trigonal KMgPCl6 (P312), +3.6% biaxial strain in the (10-10) plane, other dimensions held
functional: PBEsol
remark: without LO-TO splitting
highest zone-center phonon frequency: 362 cm-1

monoclinic Sn2Cd3S2Te3 (C2/m), on the lattice of Sn2Ge3S2Te3
functional: r2SCAN
remark: without LO-TO splitting
highest zone-center phonon frequency: 253 cm-1

rhombohedral PdAu2Zn2 (R-3m), -1% biaxial strain in the (0001) plane
functional: HSE06
remark: without LO-TO splitting
highest zone-center phonon frequency: 185 cm-1

A15 V3Pt (Pm-3n), +1.5% uniaxial strain along [110]
functional: PBEsol
remark: without LO-TO splitting
highest zone-center phonon frequency: 292 cm-1

tetragonal BaMg2Cu2 (I4/mmm), +0.75% uniaxial strain along [001]
functional: PET-OMat-S (machine-learned potential)
remark: without LO-TO splitting
highest zone-center phonon frequency: 230 cm-1

tetragonal Mg3BN3 (P4/mmm), +2% uniaxial strain along [001]
functional: r2SCAN
remark: without LO-TO splitting
highest zone-center phonon frequency: 1759 cm-1

rhombohedral CaLi4P2 (R-3m)
functional: r2SCAN
remark: without LO-TO splitting
highest zone-center phonon frequency: 478 cm-1

monoclinic Ag2LuGaSe2Te2 (C2)
functional: PET-MAD-S 1.6 (machine-learned potential)
remark: without LO-TO splitting
highest zone-center phonon frequency: 216 cm-1

rhombohedral Zn3Al2S5Se (R3), -1.5% biaxial strain in the (0001) plane, other dimensions held
functional: PBEsol
remark: without LO-TO splitting
highest zone-center phonon frequency: 437 cm-1

tetragonal NbPt (P4/mmm)
functional: AM05
remark: without LO-TO splitting
highest zone-center phonon frequency: 194 cm-1

tetragonal MgLaY (I4mm), +3.38% shear strain between [110] and [001]
functional: PET-MAD-S 1.6 (machine-learned potential)
remark: without LO-TO splitting
highest zone-center phonon frequency: 218 cm-1

rhombohedral HgPbF6 (R-3)
functional: HSE06
remark: without LO-TO splitting
highest zone-center phonon frequency: 553 cm-1

Ta2Ni2Sn (Cmmm), on the lattice of Zr2Ni2Sn
functional: r2SCAN
remark: without LO-TO splitting
highest zone-center phonon frequency: 256 cm-1

tetragonal Mg2PdAg (P4/mmm)
functional: PBEsol
remark: without LO-TO splitting
highest zone-center phonon frequency: 289 cm-1

cubic Ni3PdGa8 (Pm-3m)
functional: MACE-MPA-0 (machine-learned potential)
remark: without LO-TO splitting
highest zone-center phonon frequency: 217 cm-1

BaScSiF (P4/nmm), +0.75% biaxial strain in the (100) plane
functional: MACE-MPA-0 (machine-learned potential)
remark: without LO-TO splitting
highest zone-center phonon frequency: 289 cm-1